First-principles data

| formula | symmetry | theory | screening wave vector [Å⁻¹] |
|---|---|---|---|
| BaSr3Sc2Ga2O10 | P-62c | a fit to the RPA's screening (on r²SCAN's bands) | 1.34 |